r²SCAN+rVV10 run on GaGeBr (Cmcm) finished: calculated least direct gap = 0.53 eV
DFT-r2SCAN run on CaNb₂Ga₄ (I4/mmm, no. 139) finished: plasma frequency = 4.07 eV, rms Fermi velocity = 4.24 ×10⁵ m/s, resistivity times mean free path = 15.0 ×10⁻¹⁶ Ω m², lowest plasma frequency = 3.74 eV, highest plasma frequency = 4.66 eV, resistivity times mean free path along best axis = 11.2 ×10⁻¹⁶ Ω m²
DFT-r2SCAN run on V11Ga (Immm) finished: resistivity times mean free path along worst axis = 18.4 ×10⁻¹⁶ Ω m²
DFT-r2SCAN run on MgAg₂In₂ (P-3m1, no. 164) finished: volume = 21.3 Å³/atom
r²SCAN+U run on TlMnF4 (C2/c) finished: Curie temperature = 36 K, mean field temperature = 70 K, Curie Weiss temperature = 70 K, magnon bandwidth = 18 meV, spin wave stiffness = 11 meV Å², exchange stiffness = 0.19 pJ/m; vs experimental value: TlMnF4 (phase not stated): Curie-Weiss temperature = -7 K (powder, magnetic susceptibility)
DFT-HSE06 run on Na₂Mn₂Cl₇ (C2/m, no. 12) finished: sizes of the largest moments within atomic spheres (Mn) = 4.08 μB
DFT-r2SCAN run on Cs₃LiHg₂F₉ (P-3m1, no. 164) finished: formation energy = -2.32 eV/atom
DFT-r2SCAN run on SrBiO₃ (C2/m, no. 12) finished: field gradient Vzz (Sr) = -5.86 ×10²¹ V/m², field gradient's asymmetry (Sr) = 0.62, quadrupole coupling size (Sr) = 43.2 MHz, highest NQR line (Sr) = 6.97 MHz